Zr2NiGeSi (C2/m); DFT (r2SCAN); interband ε2 (3 eV): 14; interband ε2 (5 eV): 11
MgIn9Bi2 (P4/mmm); DFT (r2SCAN); electrons per atom (filled shells, Bi 6p): 3.0; band centre from the Fermi level (filled shells, Bi 6p): -2.80 eV